Relaxed structures from a DFT study of O on C's site at the C core of the Frank partial of vacancy type in SiC (P63mc)

They can include metastable forms and reference structures, such as a clean host or a free molecule. Learned potentials proposed many of the starting structures, and made any amorphous part.

The defect in the dipole's cell (C359OSi360, charge -2), relaxed in r2SCAN:
720
Lattice="15.9459 -19.0004 0.0069 16.0182 19.0004 0.1043 0 0 12.3107" pbc="T T T"
C 15.934 -9.073 0.031
Si 19.472 -8.434 0.045
C 14.189 -6.483 0.042
C 10.68 -3.677 0.046
C 21.251 -8.998 0.05
Si 24.797 -8.033 0.066
C 19.477 -6.548 0.059
Si 15.977 -5.926 0.055
Si 21.233 -5.861 0.064
C 16.022 -4.057 0.078
C 21.248 -4 0.075
Si 17.791 -3.434 0.08
Si 12.53 -3.322 0.076
Si 22.988 -3.305 0.071
C 17.864 -1.564 0.099
C 12.657 -1.496 0.132
Si 16.128 -0.931 0.112
Si 21.349 -0.899 0.091
C 16.111 0.933 0.129
C 21.239 0.918 0.116
Si 19.527 1.542 0.112
C 8.996 2.905 0.103
C 14.292 3.415 0.124
C 19.491 3.418 0.102
Si 10.738 3.761 0.126
Si 21.261 3.964 0.097
Si 16.035 4.056 0.111
C 10.695 5.617 0.096
Si 7.125 5.749 0.058
C 21.281 5.838 0.09
C 16.012 5.931 0.097
Si 12.463 6.383 0.097
Si 17.777 6.564 0.093
C 7.13 7.656 0.06
C 12.47 8.26 0.085
C 17.768 8.458 0.084
Si 10.662 8.691 0.079
Si 15.993 9.075 0.084
C 10.662 10.569 0.068
Si 10.938 -0.85 0.168
C 11.004 0.932 0.229
Si 14.383 1.554 0.154
Si 9.171 1.052 0.264
C 4.406 -0.391 1.435
Si 6.196 0.143 1.362
C 16.792 -16.759 1.501
C 18.626 -14.208 1.534
C 13.243 -14.035 1.527
Si 15.036 -13.49 1.533
C 9.735 -11.098 1.534
Si 13.288 -10.82 1.547
C 7.942 -8.391 1.516
Si 11.509 -8.141 1.544
C 6.15 -5.693 1.499
Si 7.954 -5.244 1.49
C 7.969 -3.329 1.451
C 2.597 -2.926 1.484
Si 4.406 -2.347 1.469
Si 0.785 0.316 1.469
C 6.337 2.229 1.485
Si 2.671 2.866 1.49
Si 20.413 -13.528 1.55
C 15.046 -11.568 1.552
C 20.405 -11.595 1.575
Si 18.61 -11 1.565
C 18.597 -9.099 1.579
C 13.263 -8.924 1.558
C 23.923 -8.745 1.602
Si 16.828 -8.456 1.575
Si 22.116 -8.303 1.593
C 16.839 -6.567 1.591
C 22.114 -6.438 1.602
C 11.508 -6.252 1.553
Si 18.607 -5.934 1.599
Si 13.331 -5.824 1.58
Si 23.862 -5.702 1.605
C 18.64 -4.065 1.615
C 13.383 -3.974 1.61
C 23.839 -3.888 1.609
Si 15.173 -3.412 1.618
Si 20.395 -3.399 1.616
Si 9.798 -3.002 1.596
Si 25.483 -2.952 1.609
C 29.107 -2.934 1.606
C 15.258 -1.549 1.647
C 20.483 -1.545 1.629
Si 24.216 -1.066 1.607
Si 18.729 -0.932 1.637
C 30.9 -0.309 1.595
C 25.294 0.465 1.589
Si 27.189 0.526 1.601
C 27.38 2.523 1.615
Si 29.191 3.023 1.616
Si 8.04 3.304 1.618
C 22.101 3.348 1.635
C 16.894 3.44 1.65
Si 23.889 3.781 1.618
Si 18.648 4.047 1.641
C 8.027 5.219 1.61
C 23.94 5.641 1.622
C 13.373 5.845 1.639
C 18.643 5.927 1.633
Si 25.759 5.996 1.629
Si 9.779 6.104 1.629
Si 15.129 6.536 1.635
Si 20.424 6.491 1.629
C 9.798 7.986 1.618
Si 7.982 8.379 1.601
C 15.123 8.423 1.625
C 20.418 8.38 1.623
Si 23.995 8.713 1.625
Si 13.33 8.946 1.623
Si 18.656 9.064 1.623
C 13.316 10.844 1.612
C 18.635 10.963 1.616
Si 11.507 11.309 1.607
Si 22.196 11.397 1.617
Si 16.851 11.624 1.613
C 11.49 13.221 1.603
C 16.827 13.544 1.605
Si 13.21 14.094 1.603
Si 18.618 14.153 1.6
Si 14.964 16.753 1.593
C 9.918 -1.17 1.749
Si 13.53 -0.908 1.671
C 13.543 0.932 1.697
C 18.673 0.928 1.651
Si 11.802 1.509 1.746
Si 22.196 1.478 1.659
Si 16.95 1.561 1.661
C 11.677 3.327 1.671
Si 13.41 3.993 1.66
C 8.724 -0.065 1.972
C 7.259 -0.58 2.643
C 14.051 -16.693 3.048
Si 15.877 -16.104 3.047
C 8.825 -5.954 3.038
Si 5.299 -4.966 3.033
C 5.327 -3.021 3.006
Si 7.159 -2.524 2.953
C 1.695 -0.335 3.01
Si 3.518 0.293 2.983
C 3.58 2.226 3.03
Si 5.397 2.889 3.041
C 15.922 -14.175 3.069
Si 17.718 -13.562 3.076
Si 12.387 -13.298 3.069
C 17.721 -11.64 3.099
C 12.39 -11.379 3.083
Si 15.945 -10.97 3.095
Si 21.265 -10.886 3.121
Si 10.639 -10.571 3.075
C 15.934 -9.073 3.109
C 21.25 -8.999 3.128
C 10.6 -8.674 3.079
Si 14.175 -8.362 3.102
Si 19.471 -8.434 3.123
Si 24.796 -8.033 3.143
Si 8.844 -7.857 3.056
C 14.188 -6.483 3.118
C 19.476 -6.548 3.137
C 24.797 -6.166 3.145
Si 15.977 -5.926 3.131
Si 21.233 -5.861 3.142
Si 10.653 -5.568 3.095
Si 26.515 -5.25 3.148
C 10.693 -3.702 3.13
Si 22.988 -3.305 3.148
C 26.487 -3.327 3.148
Si 28.155 -2.323 3.145
C 23.149 -1.42 3.149
C 28.081 -0.271 3.141
Si 29.96 0.351 3.14
Si 24.456 1.26 3.122
C 5.388 4.858 3.082
Si 7.119 5.747 3.137
C 7.128 7.654 3.138
C 10.661 10.568 3.146
C 14.14 13.493 3.144
C 19.517 13.494 3.14
Si 15.918 14.183 3.142
C 15.892 16.11 3.135
Si 17.706 16.74 3.126
C 16.022 -4.057 3.153
C 21.248 -4.001 3.152
Si 17.79 -3.434 3.156
Si 12.538 -3.331 3.155
C 17.862 -1.564 3.173
C 12.675 -1.505 3.216
Si 16.125 -0.931 3.185
Si 21.35 -0.9 3.168
C 16.107 0.932 3.2
C 21.241 0.918 3.193
Si 19.529 1.542 3.188
Si 14.377 1.553 3.223
C 8.982 2.869 3.179
C 24.716 3.1 3.153
Si 26.547 3.317 3.157
C 14.292 3.413 3.198
C 19.492 3.418 3.179
Si 10.732 3.752 3.199
Si 21.261 3.964 3.174
Si 16.035 4.055 3.187
C 26.612 5.252 3.167
C 10.689 5.61 3.173
C 21.282 5.838 3.168
C 16.011 5.93 3.175
Si 23.082 6.314 3.163
Si 12.46 6.38 3.174
Si 17.776 6.563 3.171
C 23.079 8.198 3.164
C 12.468 8.257 3.163
C 17.768 8.457 3.163
Si 10.66 8.689 3.156
Si 21.322 8.941 3.162
Si 15.993 9.075 3.162
C 21.299 10.835 3.156
C 15.97 10.977 3.154
Si 14.17 11.555 3.151
Si 19.533 11.573 3.152
Si 10.963 -0.867 3.261
C 11.02 0.921 3.313
Si 9.199 1.023 3.414
Si 6.341 0.233 4.338
C 7.991 -3.326 4.512
Si 4.443 -2.313 4.535
C 4.482 -0.363 4.469
C 16.788 -16.757 4.584
C 18.624 -14.205 4.614
C 13.243 -14.035 4.606
Si 15.037 -13.491 4.612
Si 20.41 -13.526 4.632
C 15.048 -11.569 4.63
C 9.735 -11.097 4.612
Si 18.609 -11 4.644
Si 13.289 -10.821 4.625
C 13.265 -8.926 4.636
C 7.943 -8.391 4.595
Si 11.511 -8.145 4.624
C 11.513 -6.26 4.634
C 6.159 -5.684 4.574
Si 7.963 -5.233 4.562
C 2.619 -2.909 4.557
Si 0.778 0.318 4.558
C 6.35 2.28 4.569
Si 2.664 2.872 4.579
C 20.404 -11.594 4.652
C 18.596 -9.099 4.657
C 23.923 -8.744 4.679
Si 16.828 -8.456 4.653
Si 22.116 -8.303 4.671
C 16.838 -6.567 4.669
C 22.113 -6.438 4.68
Si 18.606 -5.934 4.676
Si 13.334 -5.828 4.659
Si 23.862 -5.702 4.683
C 18.639 -4.065 4.692
C 13.389 -3.978 4.69
C 23.838 -3.888 4.687
Si 15.177 -3.414 4.696
Si 20.394 -3.399 4.693
Si 9.812 -3.009 4.677
Si 25.483 -2.952 4.687
C 29.106 -2.934 4.685
C 15.27 -1.551 4.725
C 20.483 -1.546 4.706
Si 24.216 -1.066 4.685
Si 13.546 -0.91 4.75
Si 18.729 -0.933 4.712
C 30.896 -0.309 4.678
C 25.294 0.465 4.668
Si 27.19 0.526 4.681
C 18.674 0.927 4.725
Si 22.195 1.478 4.738
Si 16.953 1.561 4.733
C 27.38 2.523 4.693
Si 29.192 3.023 4.696
Si 8.039 3.311 4.696
C 11.679 3.327 4.743
C 22.101 3.348 4.713
C 16.895 3.439 4.725
Si 23.888 3.781 4.696
Si 13.413 3.994 4.734
Si 18.649 4.047 4.718
C 8.031 5.221 4.686
C 23.94 5.642 4.701
C 13.373 5.845 4.715
C 18.644 5.927 4.71
Si 25.759 5.997 4.707
Si 9.779 6.105 4.705
Si 15.13 6.537 4.712
Si 20.424 6.492 4.707
C 9.797 7.987 4.695
Si 7.982 8.38 4.678
C 15.123 8.423 4.703
C 20.419 8.381 4.702
Si 23.995 8.713 4.704
Si 13.33 8.946 4.7
Si 18.658 9.067 4.7
C 13.316 10.844 4.69
C 18.638 10.968 4.693
Si 11.507 11.309 4.685
Si 22.199 11.404 4.693
Si 16.855 11.629 4.69
C 11.49 13.221 4.681
C 16.835 13.55 4.681
Si 13.21 14.094 4.682
Si 18.63 14.166 4.677
Si 14.963 16.754 4.675
C 9.945 -1.177 4.836
C 13.557 0.931 4.772
Si 11.82 1.512 4.822
C 8.758 -0.072 5.088
C 7.287 -0.568 5.692
Si 7.176 -2.512 6.003
Si 3.57 0.3 6.048
C 14.053 -16.692 6.129
Si 15.88 -16.103 6.131
C 15.923 -14.174 6.149
Si 12.387 -13.298 6.147
Si 8.845 -7.853 6.133
C 8.828 -5.952 6.114
Si 5.307 -4.954 6.106
C 5.342 -3.009 6.075
C 1.725 -0.329 6.08
C 3.596 2.232 6.107
Si 5.411 2.904 6.123
Si 17.72 -13.562 6.159
C 17.722 -11.64 6.179
C 12.39 -11.379 6.161
Si 15.945 -10.97 6.174
Si 21.265 -10.885 6.2
Si 10.639 -10.571 6.153
C 15.934 -9.073 6.187
C 21.249 -8.998 6.206
C 10.6 -8.674 6.159
Si 14.175 -8.363 6.181
Si 19.471 -8.434 6.201
Si 24.796 -8.032 6.221
C 14.188 -6.484 6.198
C 19.476 -6.548 6.214
C 24.796 -6.165 6.222
Si 15.977 -5.927 6.21
Si 21.233 -5.86 6.219
Si 10.656 -5.569 6.175
Si 26.515 -5.25 6.226
C 16.022 -4.058 6.233
C 21.247 -4 6.23
C 10.704 -3.704 6.21
Si 17.791 -3.434 6.234
Si 12.545 -3.331 6.234
Si 22.988 -3.305 6.226
C 26.487 -3.326 6.226
Si 28.155 -2.322 6.224
C 23.148 -1.42 6.227
Si 21.348 -0.9 6.246
C 28.082 -0.27 6.221
Si 29.963 0.352 6.222
Si 24.455 1.26 6.2
C 24.715 3.1 6.231
Si 26.546 3.318 6.235
C 5.391 4.868 6.163
C 26.612 5.252 6.245
C 10.692 5.614 6.248
Si 7.12 5.755 6.212
C 21.282 5.839 6.246
Si 23.082 6.315 6.241
Si 17.778 6.565 6.247
C 7.128 7.66 6.213
C 23.079 8.199 6.243
C 12.469 8.259 6.241
C 17.769 8.46 6.24
Si 10.661 8.691 6.233
Si 21.323 8.944 6.239
Si 15.994 9.077 6.239
C 10.661 10.569 6.223
C 21.302 10.839 6.233
C 15.972 10.98 6.23
Si 14.172 11.557 6.227
Si 19.536 11.578 6.229
C 14.144 13.495 6.221
C 19.524 13.501 6.217
Si 15.923 14.187 6.219
C 15.902 16.115 6.211
Si 17.723 16.747 6.201
C 17.867 -1.565 6.251
C 12.694 -1.507 6.294
Si 10.989 -0.86 6.337
Si 16.134 -0.932 6.263
C 16.121 0.931 6.274
C 21.239 0.918 6.271
Si 19.527 1.542 6.266
Si 14.398 1.554 6.294
C 8.995 2.872 6.252
C 14.298 3.415 6.272
C 19.491 3.418 6.257
Si 10.741 3.756 6.273
Si 21.261 3.964 6.252
Si 16.039 4.057 6.263
C 16.014 5.932 6.251
Si 12.463 6.382 6.251
C 11.048 0.929 6.388
Si 9.227 1.028 6.507
Si 6.371 0.232 7.416
C 4.515 -0.363 7.544
Si 7.965 -5.225 7.636
C 7.999 -3.322 7.584
C 2.629 -2.906 7.632
Si 4.456 -2.309 7.607
Si 0.806 0.318 7.637
C 6.371 2.283 7.646
C 16.8 -16.757 7.664
C 18.63 -14.209 7.695
C 13.243 -14.034 7.684
Si 15.037 -13.49 7.69
Si 20.417 -13.529 7.716
C 15.047 -11.568 7.709
C 20.407 -11.595 7.733
C 9.735 -11.096 7.69
Si 18.611 -11 7.723
Si 13.288 -10.82 7.703
C 18.597 -9.099 7.735
C 13.264 -8.924 7.715
Si 16.828 -8.456 7.731
C 7.945 -8.385 7.674
Si 22.116 -8.302 7.749
Si 11.51 -8.142 7.704
C 16.838 -6.567 7.747
C 11.509 -6.256 7.718
Si 13.332 -5.826 7.74
C 6.161 -5.678 7.65
Si 9.818 -3 7.75
C 25.293 0.465 7.745
Si 2.682 2.865 7.662
C 23.923 -8.743 7.757
C 22.113 -6.437 7.757
Si 18.606 -5.934 7.755
Si 23.861 -5.702 7.761
C 18.64 -4.064 7.771
C 13.387 -3.977 7.773
C 23.838 -3.888 7.764
Si 15.178 -3.414 7.777
Si 20.394 -3.399 7.771
Si 25.483 -2.952 7.765
C 29.11 -2.932 7.762
C 15.279 -1.553 7.804
C 20.483 -1.545 7.785
Si 24.215 -1.066 7.762
Si 13.559 -0.909 7.827
Si 18.729 -0.933 7.792
C 30.91 -0.307 7.755
Si 27.189 0.526 7.758
C 13.592 0.932 7.839
C 18.673 0.927 7.806
Si 22.194 1.478 7.815
Si 16.951 1.56 7.815
C 27.379 2.524 7.771
Si 29.191 3.024 7.774
Si 8.052 3.333 7.764
C 11.696 3.339 7.814
C 22.1 3.348 7.791
C 16.893 3.439 7.804
Si 23.888 3.781 7.774
Si 13.424 4.001 7.809
Si 18.648 4.047 7.796
C 8.033 5.236 7.757
C 23.94 5.642 7.778
C 13.379 5.851 7.792
C 18.644 5.927 7.787
Si 25.759 5.997 7.785
Si 9.783 6.111 7.781
Si 15.134 6.54 7.788
Si 20.424 6.492 7.784
C 9.799 7.991 7.772
Si 7.983 8.382 7.755
C 15.124 8.426 7.779
C 20.419 8.382 7.778
Si 23.996 8.717 7.783
Si 13.331 8.949 7.777
Si 18.658 9.069 7.777
C 13.317 10.846 7.767
C 18.64 10.97 7.769
Si 11.508 11.31 7.762
Si 22.2 11.409 7.77
Si 16.856 11.631 7.767
C 11.491 13.222 7.758
C 16.839 13.553 7.758
Si 13.212 14.096 7.759
Si 18.635 14.17 7.753
Si 14.971 16.757 7.751
C 9.972 -1.168 7.898
Si 11.872 1.526 7.877
C 8.793 -0.069 8.155
C 7.348 -0.578 8.75
C 5.343 -3.009 9.149
Si 7.17 -2.505 9.065
C 14.053 -16.692 9.204
Si 15.881 -16.103 9.205
C 15.923 -14.174 9.225
Si 17.72 -13.562 9.235
Si 12.386 -13.297 9.225
C 12.389 -11.378 9.239
Si 10.638 -10.569 9.231
C 10.597 -8.67 9.237
Si 8.841 -7.844 9.215
C 8.818 -5.932 9.201
Si 5.306 -4.951 9.182
C 1.751 -0.33 9.163
Si 3.635 0.284 9.151
C 3.62 2.222 9.193
Si 5.444 2.873 9.213
C 5.403 4.856 9.247
C 17.722 -11.64 9.256
Si 15.945 -10.97 9.251
Si 21.266 -10.884 9.278
C 15.934 -9.072 9.265
C 21.25 -8.997 9.284
Si 14.175 -8.362 9.259
Si 19.472 -8.433 9.278
Si 24.797 -8.032 9.299
C 14.189 -6.483 9.277
C 19.476 -6.547 9.292
C 24.797 -6.165 9.3
Si 15.977 -5.926 9.289
Si 21.233 -5.86 9.297
Si 10.649 -5.556 9.257
Si 26.515 -5.249 9.303
C 16.023 -4.057 9.312
C 21.247 -4 9.308
C 10.686 -3.687 9.298
Si 17.791 -3.434 9.313
Si 12.537 -3.325 9.316
Si 22.988 -3.305 9.304
C 26.487 -3.326 9.303
Si 28.156 -2.321 9.3
C 17.866 -1.565 9.332
C 23.148 -1.42 9.305
Si 16.131 -0.932 9.345
Si 21.349 -0.899 9.324
C 28.083 -0.27 9.296
Si 29.965 0.352 9.295
C 21.238 0.918 9.349
Si 24.455 1.26 9.277
Si 19.526 1.542 9.345
C 9.025 2.928 9.311
C 24.715 3.1 9.309
Si 26.546 3.318 9.312
C 19.49 3.418 9.336
Si 10.76 3.777 9.345
Si 21.26 3.964 9.33
Si 16.036 4.056 9.344
C 26.612 5.252 9.323
C 10.703 5.627 9.325
Si 7.125 5.755 9.291
C 21.281 5.839 9.323
C 16.013 5.931 9.33
Si 23.081 6.315 9.318
Si 12.468 6.388 9.328
Si 17.777 6.564 9.325
C 7.129 7.66 9.292
C 23.079 8.199 9.319
C 12.472 8.263 9.318
C 17.768 8.458 9.316
Si 10.663 8.692 9.311
Si 21.323 8.944 9.316
Si 15.994 9.077 9.316
C 10.662 10.57 9.3
C 21.301 10.84 9.309
C 15.972 10.98 9.307
Si 14.172 11.557 9.305
Si 19.536 11.578 9.306
C 14.144 13.496 9.298
C 19.524 13.5 9.295
Si 15.924 14.188 9.296
C 15.905 16.115 9.288
Si 17.731 16.748 9.279
C 12.701 -1.504 9.37
Si 11.002 -0.844 9.4
C 11.126 0.942 9.422
C 16.115 0.932 9.361
Si 14.389 1.554 9.383
C 14.293 3.415 9.355
Si 9.345 1.125 9.502
Si 6.831 0.199 10.583
C 16.797 -16.758 10.736
C 6.152 -5.681 10.73
Si 7.948 -5.21 10.729
C 7.946 -3.258 10.704
C 2.625 -2.915 10.711
Si 4.455 -2.307 10.687
C 4.574 -0.388 10.655
Si 0.799 0.315 10.703
C 6.437 2.278 10.746
Si 2.68 2.865 10.729
C 18.629 -14.209 10.769
C 13.242 -14.034 10.761
Si 15.036 -13.49 10.767
Si 20.418 -13.53 10.788
C 15.046 -11.568 10.786
C 20.407 -11.595 10.809
C 9.734 -11.097 10.767
Si 18.611 -11 10.799
Si 13.288 -10.82 10.781
C 18.597 -9.099 10.812
C 13.263 -8.924 10.792
C 23.923 -8.744 10.835
Si 16.829 -8.456 10.808
C 7.942 -8.387 10.75
Si 22.116 -8.302 10.827
Si 11.509 -8.14 10.78
C 16.839 -6.567 10.825
C 22.114 -6.437 10.835
C 11.509 -6.253 10.792
Si 18.607 -5.934 10.832
Si 13.331 -5.824 10.817
Si 23.862 -5.702 10.838
C 18.64 -4.064 10.849
C 23.839 -3.888 10.842
Si 20.394 -3.399 10.849
Si 9.778 -2.951 10.826
Si 25.483 -2.952 10.842
C 29.109 -2.933 10.838
Si 24.216 -1.066 10.84
C 30.906 -0.308 10.828
C 25.293 0.465 10.822
Si 27.189 0.526 10.834
C 27.38 2.523 10.848
Si 29.191 3.024 10.85
Si 8.074 3.342 10.847
C 8.045 5.242 10.837
Si 7.984 8.381 10.834
C 13.317 10.846 10.845
C 18.637 10.965 10.844
Si 11.507 11.31 10.84
Si 22.198 11.405 10.847
Si 16.854 11.628 10.844
C 11.491 13.222 10.835
C 16.834 13.549 10.835
Si 13.211 14.095 10.836
Si 18.629 14.164 10.831
Si 14.969 16.755 10.826
C 13.385 -3.975 10.85
Si 15.175 -3.413 10.855
C 15.269 -1.55 10.886
C 20.483 -1.545 10.863
C 9.908 -1.099 10.929
Si 13.545 -0.907 10.911
Si 18.729 -0.933 10.871
C 13.565 0.934 10.938
C 18.672 0.928 10.885
Si 22.194 1.478 10.893
Si 16.95 1.561 10.896
C 11.68 3.334 10.904
C 22.1 3.348 10.868
C 16.893 3.44 10.883
Si 23.888 3.781 10.851
Si 13.414 3.996 10.893
Si 18.648 4.047 10.875
C 23.939 5.642 10.855
C 13.375 5.848 10.871
C 18.643 5.927 10.865
Si 25.759 5.997 10.863
Si 9.788 6.113 10.86
Si 15.131 6.538 10.867
Si 20.424 6.492 10.861
C 9.801 7.992 10.851
C 15.124 8.424 10.857
C 20.418 8.381 10.855
Si 23.995 8.715 10.859
Si 13.331 8.948 10.855
Si 18.657 9.065 10.853
C 8.784 0.166 10.998
Si 11.83 1.518 10.981
C 5.284 -3.074 12.249
C 1.722 -0.335 12.231
Si 3.581 0.279 12.177
C 14.052 -16.693 12.28
Si 15.879 -16.104 12.278
C 15.922 -14.175 12.301
Si 17.719 -13.562 12.309
Si 12.387 -13.298 12.302
C 17.721 -11.64 12.332
C 12.389 -11.378 12.316
Si 15.945 -10.97 12.328
Si 10.638 -10.57 12.308
C 10.597 -8.672 12.313
Si 14.176 -8.362 12.336
Si 8.842 -7.85 12.288
C 8.82 -5.942 12.272
Si 10.646 -5.553 12.324
Si 5.277 -4.993 12.266
Si 7.072 -2.601 12.252
O 6.783 -0.803 12.279
C 3.605 2.22 12.255
Si 5.427 2.882 12.264
C 5.398 4.857 12.318
Si 17.717 16.741 12.349
Si 21.267 -10.886 12.354
C 24.797 -6.166 12.378
Si 26.515 -5.25 12.381
C 26.487 -3.327 12.38
Si 28.155 -2.322 12.377
C 23.148 -1.42 12.383
C 28.082 -0.271 12.373
Si 29.963 0.351 12.37
Si 24.456 1.26 12.355
C 24.715 3.1 12.386
Si 26.546 3.317 12.39
C 26.612 5.252 12.4
Si 23.081 6.315 12.396
C 23.078 8.198 12.396
Si 21.322 8.941 12.393
C 21.298 10.837 12.386
C 15.971 10.977 12.385
Si 14.171 11.555 12.383
Si 19.526 11.565 12.384
C 14.142 13.493 12.376
C 19.502 13.477 12.374
Si 15.92 14.184 12.373
C 15.898 16.111 12.365
